Calculated properties

PBEsol run on Mg3RhAg2 (P4/mmm), (110) face, 11.2 Å slab finished: E_surf = 1.23 J m-2
SevenNet-l3i5 (machine-learned potential) run on NaAlSe2 (I4/mcm), (100) face, 3.8 Å slab finished: E_surf = 0.13 J m-2
SevenNet-l3i5 (machine-learned potential) run on Cd2OSe (Pnma), (100) face, 15.0 Å slab finished: E_surf = 0.36 J m-2
PET-OMat-S (machine-learned potential) run on Ga3Al2P2Sb3 (R3m), (11-20) surface, 4.1 Å film finished: E_surf = 0.39 J m-2